First-principles data

[r2SCAN] amorphous InGaZnO4 (cooled at 270 K/ps), O atom (bonded to 2 In and 1 Zn; 3.25 Å from the defect) at interstitial H (charge +1; as a hydroxyl; nearest metals Ga at 2.5 Å, In at 2.7 Å, Zn at 3.0 Å, In at 3.2 Å and Ga at 3.6 Å) (remark: such values missed their lab check; a learned potential made the glass): ¹⁷O NMR quadrupolar coupling parameter C_Q = 5.61 MHz, quadrupolar asymmetry parameter ηQ = 0.41